First-principles data

compound, case, method, remark, result
gas-phase protolysis MoOF4 + HN(CH3)2 → MoO(N(CH3)2)F3 + HF, -, ωB97X-D3(BJ), -, "d(Mo–N) of the new bond in the first product 1.87 Å; BO_Mayer(Mo–N) of the new bond in product 1 1.21; q_Mo (Hirshfeld, product 1) 0.99 e; new H–F bond length in the second product 0.93 Å; Mayer bond order of the new H-F bond in the second product 0.97"
gaseous Mo(NMe2)3⁻, "triplet, anion of: tris(dimethylamido)molybdenum", ωB97X-D3(BJ), -, Mo–N distance (center to ligand) 1.997 Å; N–Mo–N angle 120 degrees
product complex of the gas-phase reaction Mo(N(CH3)2)4 + HOSiH2OSiH2OH → Mo(OSiH2OSiH2OH)(N(CH3)2)3 + HN(CH3)2, singlet; second reactant: a molecular model of a pair of neighbouring silanols; surface modeled: silica, ωB97X-D3(BJ), -, Mo–N distance (bond broken in the reaction) 2.48 Å; Mo–N Mayer BO (bond cleaved in the reaction) 0.25; H–O distance (bond broken in the reaction) 2.54 Å; H–O Mayer BO (bond cleaved in the reaction) 0.00; separation of the molybdenum and oxygen atoms between which the reaction forms a bond 1.94 Å; Mayer bond order for the molybdenum–oxygen bond established in the course of the reaction 0.69
gaseous Mo(NtBu)2(StBu)2, -, PBE0-D3(BJ), -, "Mo-N bond distance, center to ligand 1.728 Å; Mo-S bond distance, center to ligand 2.333 Å; IAO charge on the central Mo 1.13 e; atoms-in-molecules (AIM) charge of the central Mo atom 2.03 e"
transition state of the gas-phase ligand exchange Mo(N(CH3)2)4 + BH3 → MoH(N(CH3)2)3 + BH2N(CH3)2, "triplet channel, reaction step 2 of 2", ωB97X-D3(BJ), -, Mo–N distance (bond broken in the reaction) 3.05 Å; Mo–N Mayer BO (bond cleaved in the reaction) 0.05; B–H distance (bond broken in the reaction) 1.36 Å; B–H Mayer BO (bond cleaved in the reaction) 0.56; separation of the molybdenum and hydrogen atoms between which the reaction forms a bond 1.85 Å; Mayer bond order for the molybdenum–hydrogen bond established in the course of the reaction 0.38
gaseous Mo(NMe2)3, name: tris(dimethylamido)molybdenum, ωB97X-D3(BJ), -, Mo–N distance (center to ligand) 1.960 Å; N–Mo–N angle 120 degrees
gaseous Mo(NtBu)Cl2⁺, "doublet, cation of: (tert-butylimido)dichloromolybdenum", ωB97X-D3(BJ), -, Mo–N interatomic distance 1.652 Å; Mo–Cl distance (center to ligand) 2.195 Å; Cl–Mo–Cl angle 120 degrees; Cl–Mo–N angle 107 degrees
"MoCl5 + (CH3)2NNH2 → Mo(CH3N(CH3)NH)Cl4 + HCl (protonolysis, gas phase)", -, ωB97X-D3(BJ), -, "d(Mo–N) of the new bond in the first product 1.86 Å; BO_Mayer(Mo–N) of the new bond in product 1 1.65; q_Mo (Hirshfeld, product 1) 0.66 e; new H–Cl bond length in the second product 1.28 Å; Mayer bond order of the new H-Cl bond in the second product 0.99"
gaseous Mo(NH2)⁺, "quintet, cation of: amidomolybdenum", ωB97X-D3(BJ), -, Mo–N interatomic distance 1.871 Å
gaseous Mo(NH2)3⁻, "triplet, anion of: triamidomolybdenum", ωB97X-D3(BJ), -, Mo–N distance (center to ligand) 1.980 Å; N–Mo–N angle 120 degrees
gaseous Mo(NtBu)Me2⁻, "doublet, anion of: (tert-butylimido)dimethylmolybdenum", ωB97X-D3(BJ), a ground state's spin is unsure, Mo–N interatomic distance 1.725 Å; Mo–C distance (center to ligand) 2.169 Å; C–Mo–C angle 122 degrees; narrowest C–Mo–N angle 118 degrees; maximum C-Mo-N angle 121 degrees